Simulation summary

| Formula | Case | Theory | Remark | Result |
|---|---|---|---|---|
| adsorbed Al(CH3) on NiAl(110) (mixed Al/Ni termination, Cl precoverage 7.5 nm⁻²) | cell cross-section 0.94 nm^2 | RPBE//rev-vdW-DF2 | the same calculation in rev-vdW-DF2 missed its lab check on clean surfaces | formation energy referenced to solid Al and gas-phase CH4 and H2 -0.57 eV; change in adsorption energy relative to the clean surface (positive = weaker binding) -0.53 eV |
| freestanding anatase (I41/amd) TiO2 (100) slab with 8 cation layers | 2×1 slab, 4 NH replacing as many O per surface per 72 Å² cell | LDA on r²SCAN+rVV10 geometries | not checked against measurements; sensitive to the arrangement of H | absolute electrostatic potential energy difference between the vacuum regions on either side of the slab 0.00 eV |
| the gas-phase reaction Si5H12 → Si(SiH3)3 + SiH3 | - | PBE0-D3(BJ) | - | bond dissociation enthalpy at 298 K 298.6 kJ mol⁻¹; reaction entropy at 298 K and 1 bar 176 J/(mol K) |
| the reaction AlH2(N(CH3)3)* → AlH2* + N(CH3)3* on Ru(0001) | - | r²SCAN+rVV10//rev-vdW-DF2 | the same calculation in rev-vdW-DF2 missed its lab check | activation energy from the adsorbed reactant 1.54 eV |
| MeOH adsorbed on Si(100)-(2×1), with one OH and one H on each dimer, and every OH on the same side of the row | undissociated, 0.85 molecules/nm² | r²SCAN+rVV10 | - | E_def(surface) 0.08 eV; adsorbate strain energy (distortion/interaction analysis) 0.01 eV; interaction energy of the deformed adsorbate and surface -0.85 eV; nonlocal correlation contribution to the adsorption energy (dispersion) -0.15 eV; ZPE change on adsorption 0.07 eV; harmonic wavenumber of the highest-frequency adsorbate mode 3517 cm-1 |
| Si–H bond cleavage in Si(OH)2F-H by F⁻ in aqueous solution | 3 additional explicit H₂O, etchant at 1 mol L⁻¹, associative reaction path | ωB97M-V/SMD//B3LYP-D4 | this method missed its lab check | ΔG of the product complex vs. separated reactants (25 °C) -88.3 kJ mol⁻¹ |
| gas-phase reaction Bi(NMe2)3 → BiH(NMe2)2 + MeN=CH2 | - | ωB97M-V//PBE0-D3(BJ) | not checked against measurements | ΔH_rxn at 298 K 95.8 kJ mol⁻¹; Gibbs free energy of reaction at 298 K and 1 bar 43 kJ mol⁻¹; Gibbs free energy of reaction at 500 K and 1 bar 6 kJ mol⁻¹; Gibbs free energy of reaction at 700 K and 1 bar -31 kJ mol⁻¹ |
| dissociation of adsorbed C2H2 into 2 adsorbed CH on Cu(111) | - | rev-vdW-DF2 | not checked against measurements | reaction energy at infinite separation of the adsorbed species 1.83 eV |
| reaction CO* → C* + O* on Sc/Si-terminated ScSi(010) (axes c < a < b) | - | harmonic transition-state theory on optB88-vdW//rev-vdW-DF2 | the same calculation in rev-vdW-DF2 missed its lab check on barriers; the program warned about an electronic state | log10 k_fwd (s⁻¹) at 200 °C 7.0; log10 k_fwd (s⁻¹) at 300 °C 7.9; log10 k_fwd (s⁻¹) at 400 °C 8.6; log10 kb (s⁻¹ per site, unit coverages) at 300 °C 3.9; common logarithm of the reaction probability per molecule striking the surface from the gas at 300 °C 0.0 |
| Mn at the Σ3 (112)[1-10] coherent twin boundary in bcc Mo | substitutional at Mo site, 8.22 solute atoms/nm² | LDA | the solute changed the boundary's structure | magnetic moment of the Mn impurity 2.06 μB |
| the gas-phase reaction Si(OH)(OtBu)3 + H2O → Si(OH)2(OtBu)2 + tBuOH | - | PBE0-D3(BJ) | - | imaginary frequency of the transition state (absolute value) 567 cm-1; TS O-H bond distance (cleaving bond) 1.345 angstrom; TS Si-O bond distance (cleaving bond) 1.819 angstrom; dTS(O-H), forming bond 1.085 angstrom; dTS(Si-O), forming bond 1.939 angstrom |
| CH2CH2OH adsorbed on Rh(111) precovered with 9.9 CO per nm² | 1.01 nm² cell | rev-vdW-DF2 | this method missed its lab check on clean surfaces | ΔEf (vs. CH4(g), H2O(g), H2(g)) 1.72 eV; change in adsorption energy relative to the clean surface (positive = weaker binding) 0.32 eV |